DFT results

| Compound | Method | Remark | ΔG<sub>ads</sub> (harmonic approximation, 200 °C, 10 Pa) [eV] | ΔG<sub>ads</sub> (harmonic approximation, 300 °C, 10 Pa) [eV] | ΔG<sub>ads</sub> (harmonic approximation, 400 °C, 10 Pa) [eV] |
|---|---|---|---|---|---|
| SiClI<sub>3</sub> on Ni/Si-terminated NiSi(111) | rev-vdW-DF2 | this method missed its lab check on binding energies | 0.59 | 0.86 | 1.13 |